Q: What does r2SCAN+rVV10 give for a single Cu adatom on Pd-substituted Al(111) (Pd in 1/4 of the top layer) (remark: this method missed its lab check on metal adatoms; the added element's arrangement is assumed; one such structure, met by chance)?
A: The ΔE_ads relative to the free atom, after incorporation into or rearrangement of the surface is -3.608 eV.

Task: estimate the r2SCAN+rVV10 result for a single W adatom on Ag-substituted Cu(100) (Ag in 1/4 of the top layer) (remark: this method missed its lab check on metal adatoms; the added element's arrangement is assumed; one such structure, met by chance).
Answer: ΔE_ads relative to the free atom, after incorporation into or rearrangement of the surface -4.996 eV